DFT results

With HSE06 (partly with r2SCAN force constants) + T-matrix and Boltzmann transport, we obtain for Te on C's site in 4H-SiC in P63mc (4H polytype, quasi-cubic (k) C site, charge +2, no free-carrier scattering, 1e20 defects/cm³, averaged over directions) (remark: the same calculation in r2SCAN missed its lab check on dopants that give free carriers; the defect's scattering is probably a little low; from a small supercell, whose images affect the defect strongly) a κ_ph at T = 200 K of 207 W/m·K, a κ_ph at T = 400 K of 115 W/m·K and a κ_ph at T = 600 K of 84.0 W/m·K.
Calculations on a cadmium dopant on a magnesium site (Cd_{Mg}) in rock-salt MgO (electrically neutral, 1x10^20 defects/cc) with HSE06 (partly with r2SCAN force constants) + T-matrix and Boltzmann transport (remark: the same calculation in r2SCAN missed its lab check) yield a κ_ph at T = 200 K of 59.3 W/m·K, a κ_ph at T = 400 K of 31.9 W/m·K and a κ_ph at T = 600 K of 21.0 W/m·K.
Calculations on Gd on C's site in C in Fd-3m (charge -1, no free-carrier scattering, 1e20 defects/cm³) with r2SCAN + T-matrix and Boltzmann transport (remark: this method missed its lab check on dopants that give free carriers) yield a κ_ph at T = 200 K of 360 W/m·K, a κ_ph at T = 400 K of 355 W/m·K and a κ_ph at T = 600 K of 337 W/m·K.
Calculations on hydrogen at an interstitial site (H_{i}) in wurtzite AlN in P63mc, no. 186 (defects of charge +1 at 1×10²⁰ cm⁻³, no scattering by free electrons or holes, mean over crystal directions) with PBEsol (partly with r2SCAN force constants) + T-matrix and Boltzmann transport (remark: the same calculation in r2SCAN missed its lab check on dopants that give free carriers; the defect's scattering is probably a little low; rough, as an atom is too loosely held to be harmonic) yield a κ_ph at T = 200 K of 147 W/m·K, a κ_ph at T = 400 K of 91.9 W/m·K and a κ_ph at T = 600 K of 67.5 W/m·K.
With PBEsol (partly with r2SCAN force constants) + T-matrix and Boltzmann transport, we obtain for arsenic at an interstitial site (As_{i}) in c-BP (-1 charge state, 1 × 10²⁰ defects per cm³, excluding phonon scattering by free carriers) (remark: the same calculation in r2SCAN missed its lab check on dopants that give free carriers; from a small supercell, whose images affect the defect strongly) a κ_ph at T = 200 K of 198 W/m·K, a κ_ph at T = 400 K of 99.5 W/m·K and a κ_ph at T = 600 K of 72.4 W/m·K.
Calculations on an aluminum dopant on a gallium site (Al_{Ga}) in beta-Ga2O3 in C2/m, no. 12 (1 × 10²⁰ charge-neutral defects per cm³ on tetrahedral gallium sites, mean over crystal directions) with PBEsol (partly with r2SCAN force constants) + T-matrix and Boltzmann transport (remark: the same calculation in r2SCAN missed its lab check) yield a κ_ph at T = 200 K of 26.7 W/m·K, a κ_ph at T = 400 K of 11.8 W/m·K and a κ_ph at T = 600 K of 7.67 W/m·K.
Calculations on a molybdenum dopant on a boron site (Mo_{B}) in BN in F-43m, no. 216 (defect charge +1, spin moment 2 μ_B, concentration 1·10²⁰ cm⁻³, neglecting scattering by free electrons and holes) with PBEsol (partly with r2SCAN force constants) + T-matrix and Boltzmann transport (remark: the same calculation in r2SCAN missed its lab check on dopants that give free carriers; the defect's scattering is probably a little low; leaves out scattering by the defect's spin or reorientation; from a small supercell, whose images affect the defect strongly) yield a κ_ph at T = 200 K of 388 W/m·K, a κ_ph at T = 400 K of 303 W/m·K and a κ_ph at T = 600 K of 261 W/m·K.
Calculations on arsenic at an interstitial site (As_{i}) in α-Al2O3 in R-3c, no. 167 (defects of charge +3 at 1×10²⁰ cm⁻³, no scattering by free electrons or holes, mean over crystal directions) with r2SCAN + T-matrix and Boltzmann transport (remark: this method missed its lab check on dopants that give free carriers; the defect's scattering is probably a little low) yield a κ_ph at T = 200 K of 41.1 W/m·K, a κ_ph at T = 400 K of 19.5 W/m·K and a κ_ph at T = 600 K of 13.8 W/m·K.